We ran optB88-vdW on rev-vdW-DF2 geometries on an ordered monolayer of the phosphonic acid C8H19O3P (R-PO(OH)2 → RPO3H* + ½ H2, R = octyl) on pristine Pd(111) (4.36 molecules per nm², 2 per cell) (remark: not checked against measurements; r2SCAN+rVV10's magnetism here may be an artefact) and found that its grafting energy per molecule from the vapour onto the ungrafted surface (favourable when negative) is -1.93 eV.

When an O atom (bonded to 1 In, 1 Ga and 1 Zn; 3.58 Å from the defect) at an O vacancy holding one H (charge +1; as H on metal; the missing O was bonded to 2 In, 1 Ga and 1 Zn; nearest metals Ga at 1.9 Å, In at 2.3 Å, Zn at 2.5 Å, In at 2.7 Å and In at 3.9 Å) in amorphous In-Ga-Zn oxide (In:Ga:Zn = 4:1:1) is calculated with r²SCAN (remark: such values missed their lab check; a learned potential made the glass), the electric quadrupole coupling constant C_Q of the O-17 nucleus is 4.84 MHz and the EFG asymmetry parameter η is 0.69.

We ran DD-r2SCAN on the vacancy-H pair (V_Si–Hᵢ) in zinc-blende Si₀.₅Ge₀.₅ (an ordered alloy, net spin 2 μB at charge -1 and 1 μB at charge -2) (remark: the spin is unsure; such values missed their lab check) and found that its FWHM at 0 K of the luminescence from hole capture by a centre of charge -2 is 0.11 eV.

When an Y atom occupying a Hf lattice site in hafnon (HfSiO₄) (charge 0, spin 1/2, about C1 symmetry, nucleus: O with 1 Si at 1.60 Å, 1 Hf at 2.14 Å and 1 Y at 2.36 Å, 2.45 Å from the atom with the most spin) is calculated with DD-PBE0 on HSE06 geometries (remark: the defect's images may have set the spin's place), the a_iso(¹⁷O) is -4.02 MHz, the ¹⁷O anisotropic hfi parameter (A∥ − a)/2 is -12.9 MHz, the ¹⁷O quadrupole coupling constant is 3.63 MHz and the local spin population from Voronoi analysis is 0.071 electrons.

We ran HISS + transition-state theory with a kT/h prefactor on a regular Si-Si bond near the interface of SiO2 on Si(001) (model 3) (1.6 Å into the Si from interface 1, total charge 0, reaction: Si-Si + H2S → Si-SH + H-Si) (remark: one path at one site in one model; an end point may not be fully relaxed; more than one step, with one saddle converged; the products have a lower arrangement; not checked against measurements) and found that its zero-point-corrected log10 of the reverse reaction rate in s⁻¹ at 125 °C is -1.3 and its zero-point-corrected log10 of the reverse reaction rate in s⁻¹ at 400 °C is 4.7.

When an As dangling bond (backed by two Ga and one As) with added OH near the interface of Al2O3 on As-terminated GaAs(001) (1.2 Å into the GaAs from interface 2, the lower As-terminated (001) face of GaAs against Al2O3) is calculated with HSE06 (remark: one site in one model; the passivant also bonds to other atoms; this method missed its lab check), the isotropic As-75 hyperfine coupling constant of the atom with the largest spin density, charge state -1 is 661.5 MHz.

We ran B2GP-PLYP-D3(BJ)//ωB97X-D3(BJ) on the gas-phase dissociation Y(NHMe)3 → Y(NHMe)2 + NHMe (remark: not checked against measurements) and found that its BDE(0 K) is 3.78 eV.

When the elementary step MoO₂I₂* → MoO₂I* + I* on Al-covered Mo(110) with 14.3 preadsorbed Al atoms per nm² (1.12 nm² cell) is calculated with optB88-vdW//rev-vdW-DF2 (remark: the same calculation in rev-vdW-DF2 missed its lab check on clean surfaces' barriers; it may split as it lands), the Ea from the adsorbed reactant is 0.38 eV.

We ran r²SCAN on fluorine trapped by the niobium vacancy in Nb₄N₃ [I4/mmm, #139] (the lowest of the inequivalent Nb sites, F next to 5 Nb and 12 N, including the vacancy's formation, F taken from F2 gas, removed Nb referred to the pure element) (remark: not checked against measurements) and found that its heat of solution without zero-point correction is -1.59 eV and its zero-point-corrected energy of solution ΔE_sol is -1.58 eV.

When gaseous GaBr3(OMe2) (name: tribromo(dimethyl ether)gallium) is calculated with G0W0@ωB97X-D3(BJ)//ωB97X-D3(BJ) (remark: not checked against measurements), the ionization energy of occupied level 2, counted from the highest, degenerate levels grouped is 10.5 eV, the ionization energy of occupied level 3, counted from the highest, degenerate levels grouped is 10.7 eV, the ionization energy of occupied level 4, counted from the highest, degenerate levels grouped is 11.0 eV, the ionization energy of occupied level 5, counted from the highest, degenerate levels grouped is 11.9 eV, the ionization energy of occupied level 6, counted from the highest, degenerate levels grouped is 12.0 eV and the ionization energy of occupied level 7, counted from the highest, degenerate levels grouped is 12.6 eV.

When a Zn atom (bonded to 4 O at 1.87 to 2.04 Å) in amorphous Ga-Zn oxide (Ga:Zn = 2:1) (defect-free, quenched sample 6) is calculated with r2SCAN with semicore states (remark: such values missed their lab check; a learned potential made the glass), the ⁶⁷Zn quadrupole coupling constant (C_Q) is -23.7 MHz.

We ran HSE06 on the C-Mg pair (C_B–Mg_B) in c-BN (charge -1, spin 1/2, about C1 symmetry, nucleus: N with 3 B at 1.49 to 1.50 Å, 2.09 Å from the atom with the most spin) (remark: this charge is never the stable one) and found that its ¹⁴N principal hyperfine coupling constant (smallest in magnitude) is 62.8 MHz, its nitrogen-14 hyperfine interaction tensor eigenvalue with the middle absolute value is 62.8 MHz, its largest-magnitude principal component of the nitrogen-14 hyperfine interaction is 92.8 MHz and its core-polarization contribution to the ¹⁴N isotropic hyperfine coupling constant is -8.84 MHz.

When a surface Ti atom (bonded to 8 Si, and to Cl of the adsorbate; 0.1 Å above the adsorbate-free surface's top heavy atom; one of 2 alike) beside reacted SnCl4 (split into Cl2Sn (on Si and Ti) and 2 × Cl (on Ti)) on clean C54 TiSi₂(001) surface (coverage 0.64 per nm²) is calculated with RPBE ΔSCF on r2SCAN+rVV10 geometries (remark: its lab check passed, but had no case like this; the thin slab distorts; the surface is metastable, as it has a lower form; its calibration, in a metal, may not carry over; other products may be lower), the EB(Ti 2p3/2) (EF = 0, calibrated to one experimental line) is 454.23 eV.

When interstitial F in a stack of amorphous HfO2 and amorphous SiO2 between TiN(001) electrodes with 1.7 more O per nm² (2.0 Å from the electrode's outer plane at interface 2 (with the amorphous SiO2), 8.6×10¹³ per cm²) is calculated with GGA-PBEsol (remark: one site in one model; only its sign was checked against measurements), the ΔΦe, positive for increasing effective work function is 0.09 eV.

We ran TASK on r2SCAN geometries on MgZnO₂ (Pmc21) with Ce replacing 12.5% of the Zn atoms, i.e. 2.6×10²¹ Ce atoms per cm³ (ordered alloy, periodic array of neutral dopants, at the undoped r2SCAN lattice, no spin-orbit coupling) (remark: not checked against measurements; its carriers are neither clearly free nor bound) and found that its shift of the valence band maximum on doping, referenced to the host atomic cores is -0.131 eV, its spectral weight PKm(k) of the valence band edge state is 85 %, its Ce-projected weight of the valence-band edge is 0.2 % and its spin splitting at the top of the valence band (E_minority − E_majority) is 0.003 eV.

We ran r²SCAN on Nb interstitial migration in W₂C [P-31m, #162] (remark: not checked against measurements) and found that its migration barrier Em (∥ [001]) is 1.67 eV, its migration barrier in all three dimensions is 1.78 eV, its formation energy of the highest transition state for Nb migration, referenced to bulk Nb is 6.97 eV, its ΔE (true interstitial − most stable form, on a host atom's site) is 0.59 eV and its migration barrier for purely interstitial diffusion, without occupying a host lattice site is 1.18 eV.